Simulation summary

We ran MACE-MPA-0 (machine-learned potential) on Fe2MnNi2 (R-3m) and found that its arithmetic mean of the Voigt and Reuss shear moduli is 77.63 GPa, its Young's modulus (Voigt–Reuss–Hill average) is 202.9 GPa, its C11 is 319.1 GPa, its C12 is 138.8 GPa, its C13 is 82.85 GPa and its C33 is 331.0 GPa.
When Cs2InBiCl6 (P4/mmm) (+3% shear strain between [110] and [001]) is calculated with PW91 (remark: doubtful), the N(E) within ~0.2 eV of EF is 0.167 states/eV per atom.